According to ωB97X-D3(BJ), gaseous P(NEtMe)2(OH) (name: bis(ethylmethylamino)(hydroxy)phosphine) has a Hirshfeld atomic charge of P of 0.23 e, a least positive Hirshfeld charge on one ethylmethylamido ligand of -0.08 e, a most positive Hirshfeld charge on one ethylmethylamido ligand of -0.06 e and a q_Hirshfeld(OH) of -0.09 e.